Computed values

With PBE, we obtain for Zn2Sc3AlO8 (R-3m) a conduction-band effective mass of 0.39 m₀.